First-principles data

Formula; Space group; Theory; Absolute value of eQV_zz/h at the calcium nucleus [MHz]; Highest nuclear quadrupole resonance frequency of calcium [MHz]; zz component of the O electric-field-gradient tensor in its principal axis system [×10²¹ V/m²]; Asymmetry parameter of the electric field gradient at O; Absolute value of eQV_zz/h at the oxygen nucleus [MHz]; Highest nuclear quadrupole resonance frequency of oxygen [MHz]
rhombohedral SrCaO2; R-3m, no. 166; DFT-r2SCAN; 1.08; 0.232; -0.09; 0.00; 0.056; 0.017